Calculated properties

With PBEsol, we obtain for TaTiCN in P4/mmm (+5.4% shear strain between [001] and [100]) a density of states within about 0.2 eV of the Fermi level of 0.337 states/eV per atom, a mean Fermi velocity of 8.016 10⁵ m/s, an energy relative to the unstrained cell of 15.41 meV/atom and a shear stress of 9.139 GPa.